* HNMe2 adsorbed on bare wurtzite ZnO(10-10), adsorbed as the whole molecule, 0.75 per square nanometre: RPBE-D3//r2SCAN+rVV10 electronic adsorption energy ΔE_ads, exothermic negative -1.70 eV
* amorphous In-Ga-Zn-O (In:Ga:Zn = 1:4:1), O atom (bonded to 3 In; 3.97 Å from the defect) at an O vacancy holding two H (charge 0; as two H on metals; the missing O was bonded to 3 Ga; nearest metals Ga at 1.8 Å, Ga at 2.0 Å, Ga at 2.4 Å, Ga at 2.8 Å and Zn at 3.2 Å): r2SCAN (remark: not checked against measurements; a learned potential made the glass; with the core hole its sign may differ) initial-state contribution to the O 1s binding energy shift from the average over O atoms in the defect-free film -0.29 eV, ΔEB(O 1s, initial state) with respect to the same site in the defect-free cell 0.03 eV